When Co1 Mn3 W2 (space group R3̄m, no. 166) is calculated with r²SCAN, the B0 is 203 GPa. We ran r²SCAN on Er2 Ga10 Os3 (space group P4/mbm, no. 127) and found that its B0 is 143 GPa. We ran r²SCAN on In5 Ru2 Zr4 (space group P2/m, no. 10) and found that its B0 is 100 GPa. When Ba2 Mg4 Sb1 Sn3 (space group P4̄m2, no. 115) is calculated with r²SCAN, the B0 is 41 GPa. When Cr3CoN (space group Cmcm) is calculated with r²SCAN, the B0 is 122 GPa. We ran r²SCAN on LaCu4Au (space group F-43m) and found that its B0 is 114 GPa. We ran r²SCAN on Ir4Au2B3 (space group Amm2) and found that its B0 is 249 GPa. When Ag2 Au3 Pt2 (space group C2/m, no. 12) is calculated with r²SCAN, the B0 is 160 GPa. We ran r²SCAN on Ge1 Pt2 (space group I4/mmm, no. 139) and found that its B0 is 198 GPa. We ran r²SCAN+U on Fe1 Mo2 O8 Tl1 (space group Pnma, no. 62) and found that its B0 is 28 GPa. When Ba2 Ga1 P1 Si1 (space group P2₁/m, no. 11) is calculated with r²SCAN+rVV10, the B0 is 34 GPa. When Ca4 Ni1 O6 (space group R3̄c, no. 167) is calculated with r²SCAN+U, the B0 is 125 GPa.